Simulation summary

amorphous SiO2 surface bearing 4.1 OH groups per nm², reaction O-H* + Ru(EtCp)2 → O-Ru(EtCp)* + EtCpH (Ru(EtCp)2 = bis(ethylcyclopentadienyl)ruthenium) at a full inhibitor layer of butanoic acid (bound by nPrCOOH + OH* → C4H7O2* + H2O; 3.4 per nm²), less one molecule per cell,, cell footprint 1.45 nm², gas pressure set to 10 Pa by transition-state theory on ωB97M-V//r2SCAN+rVV10 (remark: not checked against measurements; one patch of a glass that a learned potential made; the separated products may be too high; the slab has a lower form; with estimated vibrations) → log10(k_des/s⁻¹) of the gaseous product at 250 °C 10.3
clean (100) facet of Cu, reaction Ru(tmm)(CO)3 → Ru(tmm)(CO)2* + CO* (Ru(tmm)(CO)3 = tricarbonyl(trimethylenemethane)ruthenium) at a full inhibitor layer of (dimethylamino)trimethylsilane (bound by SiMe3(NMe2) → SiC5H14N* + ½ H2; 2.0 per nm²), 1.01 nm² of surface per supercell by optB88-vdW//r2SCAN+rVV10 (remark: not checked against measurements) → TS energy relative to separated reactants 1.09 eV, reaction barrier from the adsorbed state 1.83 eV, ΔE_TS = E_TS(with inhibitor) − E_TS(without inhibitor), best site on each surface 1.56 eV, energy change of reaction from isolated reactants to adsorbed products 0.57 eV
clean (110) facet of W, tricarbonyl(cycloheptatriene)molybdenum adsorbed on a full inhibitor layer of butanethiol (bound by BuSH → C4H9S* + ½ H2; 6.1 per nm²), 1.48 nm² of surface per supercell by transition-state theory on optB88-vdW//r2SCAN+rVV10 (remark: not checked against measurements; its electronic state is in doubt; with estimated vibrations) → log10 of the rate constant for non-dissociative desorption in s⁻¹ at 150 °C 12.4
clean (0001) facet of Ru, TiI4 adsorbed on a full inhibitor layer of aniline (bound by aniline → C6H6N* + ½ H2; 1.9 per nm²), 1.57 nm² of surface per supercell by rev-vdW-DF2//r2SCAN+rVV10 (remark: not checked against measurements) → molecular adsorption energy, E(surface + molecule) − E(surface) − E(molecule) -3.12 eV
amorphous HfO2 surface bearing 6.7 OH groups per nm², reaction C5H7O2* + H2O → Hacac + OH* at a full inhibitor layer of acetylacetone (enol) (bound by Hacac + OH* → C5H7O2* + H2O; 3.3 per nm²), 1.19 nm² of surface per supercell by ωB97M-V//r2SCAN+rVV10 (remark: r2SCAN+rVV10 missed its lab check on layers' densities and losses; one patch of a glass that a learned potential made; the gaseous product is hardly bound there) → energy change of reaction from isolated reactants to adsorbed products 1.07 eV
Co native oxide surface model: wurtzite CoO(0001), 5.7 OH/nm², all bridging, reaction C4H12NOSi* + H2 → C4H13NOSi + H* at a full inhibitor layer of bis(dimethylamino)dimethylsilane (bound by SiMe2(NMe2)2 + H* → SiC4H12N* + C2H7N; 2.8 per nm²), 1.40 nm² of surface per supercell by HSE06-D3(BJ)//r2SCAN+rVV10 (remark: r2SCAN+rVV10 missed its lab check on layers' densities and losses) → reaction barrier from the adsorbed state 0.81 eV, TS energy relative to separated reactants 0.74 eV, energy change of reaction from isolated reactants to adsorbed products 0.66 eV, E(separated products) − E(separated reactants) 1.73 eV, byproduct desorption energy, E_des 1.07 eV
bare Pt(111), bis(2,4-dimethylpentadienyl)ruthenium adsorbed, 1.07 nm² cell by r2SCAN+rVV10 (remark: its electronic state is in doubt; the adsorbed molecule has a nearly broken bond) → change in the surface-normal dipole moment per cell on adsorption, positive if its positive end is on the vacuum side 1.13 e Å, work-function shift on adsorption -1.93 eV, zero-point energy correction to the adsorption energy -0.04 eV, harmonic adsorption entropy at 250 °C and 1 bar -233 J/(mol K)
amorphous Al2O3 surface bearing 7.2 OH groups per nm², reaction MoF6 → MoF5* + F* at a full inhibitor layer of bis(dimethylamino)dimethylsilane (bound by SiMe2(NMe2)2 + H* → SiC4H12N* + C2H7N; 1.8 per nm²), 1.11 nm² of surface per supercell by HSE06-D3(BJ)//r2SCAN+rVV10 (remark: not checked against measurements; from a constrained structure, not a true saddle; its electronic state is in doubt; one patch of a glass that a learned potential made; other bonds change too; the slab has a lower form; the top may be a constrained point on the way into the layer) → ΔE_TS = E_TS(with inhibitor) − E_TS(without inhibitor), best site on each surface 0.72 eV
GaN(0001), with OH on three in four of the top Ga atoms and H2O on the rest, MoCl5 adsorbed, 1.05 nm² cell by transition-state theory on r2SCAN+rVV10 (remark: not checked against measurements; a lower, reacted state exists; includes a surface proton's move; the polar slab has an unscreened field; the slab has a lower form) → Arrhenius activation energy for molecular desorption (250 °C) 1.91 eV, log10 of the pre-exponential for desorption of the adsorbed molecule without reaction, in s⁻¹, at 250 °C 19.8, log10 of the rate constant for non-dissociative desorption in s⁻¹ at 150 °C -2.9, log10 of the rate constant for non-dissociative desorption in s⁻¹ at 250 °C 1.4, log10 of the rate constant for non-dissociative desorption in s⁻¹ at 350 °C 4.4, log10 of the rate constant for non-dissociative desorption in s⁻¹ at 450 °C 6.5
pristine TiN(100), MoCl5 adsorbed on a full inhibitor layer of butanoic acid (bound by nPrCOOH → C4H7O2* + ½ H2; 5.6 per nm²), 1.78 nm² of surface per supercell by r2SCAN+rVV10 (remark: the adsorbed precursor is ionized, so this holds only at about one per cell) → minimum Cl(molecule)–H(inhibitor) distance 2.51 Å, height of the precursor's Mo relative to the undisturbed layer's topmost non-H atom 2.0 Å, net Bader charge on the adsorbed molecule -0.80 e
clean (0001) facet of Co, reaction Mo(cht)(CO)3 → C10H7MoO3* + H* (by C-H scission; Mo(cht)(CO)3 = tricarbonyl(cycloheptatriene)molybdenum), 0.84 nm² of surface per supercell by optB88-vdW//r2SCAN+rVV10 (remark: r2SCAN+rVV10 missed its lab check on barriers; a higher saddle may lie on the way; a lower path may exist; crowded by its periodic images; other bonds change too) → reaction barrier from the adsorbed state 1.05 eV, TS energy relative to separated reactants -1.40 eV
Ge(100)-(2×1), with one H on each dimer atom, reaction PH2(tBu) → PH2* + tBu* (PH2(tBu) = (tert-butyl)phosphine), 1.28 nm² cell by optB88-vdW//r2SCAN+rVV10 (remark: not checked against measurements) → energy change of reaction from isolated reactants to adsorbed products 0.87 eV
rutile SnO2(110) terminated by 4.7 terminal and 4.7 bridging OH groups per nm², reaction O-H* + Hf(NMe2)4 → O-Hf(NMe2)3* + HNMe2 (Hf(NMe2)4 = tetrakis(dimethylamido)hafnium) at a full inhibitor layer of (dimethylamino)trimethylsilane (bound by SiMe3(NMe2) + H* → SiC3H9* + C2H7N; 2.3 per nm²), 1.29 nm² of surface per supercell by optB88-vdW//r2SCAN+rVV10 (remark: not checked against measurements; from a constrained structure, not a true saddle; may be too low, as electrons probably enter the slab's coarsely sampled conduction band; sensitive to the slab's thickness) → TS energy relative to separated reactants 1.53 eV, reaction barrier from the adsorbed state 2.37 eV
bare NiSi(010), in the setting Pnma, whose b is the shortest axis, reaction C5H14NSi* → CH2* + C4H12NSi* at a full inhibitor layer of (dimethylamino)trimethylsilane (bound by SiMe3(NMe2) → SiC5H14N* + ½ H2; 0.9 per nm²), 1.13 nm² cell by rev-vdW-DF2//r2SCAN+rVV10 (remark: r2SCAN+rVV10 missed its lab check on layers' densities and losses; the products may lie far above their lowest places; the slab has a lower form) → reaction energy to the adsorbed products 0.98 eV
β-Si3N4(0001) with 6.0 OH and 6.0 NH per nm², carrying the product of O-H* + Mo(NMe2)4 → O-Mo(NMe2)3* + HNMe2, reaction Mo(NMe2)3* + H2 → MoH(NMe2)2* + HNMe2, 1.50 nm² cell by r2SCAN+rVV10 (remark: not checked against measurements; the precursor's own reaction is doubtful; the slab has a lower form) → TS energy relative to separated reactants 1.04 eV, energy change of reaction from isolated reactants to adsorbed products 0.23 eV, E(separated products) − E(separated reactants) 0.80 eV, byproduct desorption energy, E_des 0.57 eV
clean (111) facet of Rh, reaction C5H14NSi* → CH2* + C4H12NSi* at a full inhibitor layer of (dimethylamino)trimethylsilane (bound by SiMe3(NMe2) → SiC5H14N* + ½ H2; 2.0 per nm²), 0.99 nm² of surface per supercell by transition-state theory on optB88-vdW//r2SCAN+rVV10 (remark: r2SCAN+rVV10 missed its lab check on layers' densities and losses; its electronic state is in doubt; r2SCAN+rVV10's magnetism here may be an artefact; the products may lie far above their lowest places; with estimated vibrations) → log10 of the backward rate constant (s⁻¹) at 250 °C 7.8
distorted bare cubic TaN(100) surface, (cyclopentadienyl)tris(dimethylamido)hafnium adsorbed, cell footprint 1.54 nm², gas pressure set to 10 Pa by transition-state theory on r2SCAN+rVV10 (remark: not checked against measurements; a structure isn't fully relaxed; includes a rearrangement of the surface; the ideal slab's distortion is peculiar to this cell) → log₁₀ of the equilibrium fractional surface coverage of the undissociated molecule at 250 °C, reactions excluded 0.0
hydroxylated monoclinic ZrO2(-111), with 4.5 bridging OH per nm², reaction C2H5O* + H2O → EtOH + OH* at a full inhibitor layer of ethanol (bound by EtOH + OH* → C2H5O* + H2O; 4.5 per nm²), 1.33 nm² cell by HSE06-D3(BJ)//r2SCAN+rVV10 (remark: r2SCAN+rVV10 missed its lab check on layers' densities and losses; other bonds change too) → E(separated products) − E(separated reactants) 0.35 eV, byproduct desorption energy, E_des 0.74 eV
a-MoO3 surface (4.1 OH nm⁻²) representing the native oxide of molybdenum, Mo(C6H6)2 adsorbed, 1.46 nm² of surface per supercell by transition-state theory on optB88-vdW//r2SCAN+rVV10 (remark: not checked against measurements; a structure isn't fully relaxed; one patch of a glass that a learned potential made) → Arrhenius activation energy for molecular desorption (250 °C) 2.30 eV, log10 of the rate constant for non-dissociative desorption in s⁻¹ at 150 °C -9.9, log10 of the rate constant for non-dissociative desorption in s⁻¹ at 250 °C -4.6, log10 of the rate constant for non-dissociative desorption in s⁻¹ at 350 °C -1.1, log10 of the rate constant for non-dissociative desorption in s⁻¹ at 450 °C 1.5
Si(100)-(2×1), with one H on each dimer atom, carrying the product of Si-H* + MoCp2H2 → Si-MoH2(C5H5)* + CpH, H2 adsorbed, 1.18 nm² of surface per supercell by transition-state theory on optB88-vdW//r2SCAN+rVV10 (remark: not checked against measurements; the precursor's own reaction is doubtful) → log10 of the rate constant for non-dissociative desorption in s⁻¹ at 150 °C 11.4, log10 of the rate constant for non-dissociative desorption in s⁻¹ at 250 °C 11.4, log10 of the rate constant for non-dissociative desorption in s⁻¹ at 350 °C 11.4, log10 of the rate constant for non-dissociative desorption in s⁻¹ at 450 °C 11.3